Calculated properties

Calculations on the F–P complex (F(C)–P(C)) in 4H-carborundum (4H polytype, charge +1, spin 1/2, on the quasi-cubic site of C and the quasi-cubic site of C, about C1 symmetry, nucleus: Si with 4 C at 1.87 to 1.90 Å, 2.98 Å from the atom with the most spin) with PBEsol on HSE06 geometries (remark: the isotropic part lacks core polarization) yield an isotropic hyperfine constant a(²⁹Si) of -22.3 MHz and an axial spin-dipolar term b of the ²⁹Si A-tensor (A∥ = a_iso + 2b) of -0.88 MHz. Calculations on the C–Zr complex (C(Si)–Zr(Si)) in alpha-quartz silicon(IV) oxide (charge +1, spin 1/2, about C1 symmetry, nucleus: Si with 4 O at 1.60 to 1.63 Å, 3.4 Å from the atom with the most spin) with HSE06 (remark: the isotropic part lacks core polarization) yield an isotropic hyperfine constant a(²⁹Si) of 1.55 MHz and an axial spin-dipolar term b of the ²⁹Si A-tensor (A∥ = a_iso + 2b) of -0.50 MHz.